KAuO₂ (potassium aurate) (No. 47) | r²SCAN + SOC | r²SCAN bandgap including SOC: 1.59 eV
Rb₂Sc₂SnS₆ (No. 12) | r²SCAN + SOC | r²SCAN bandgap including SOC: 1.57 eV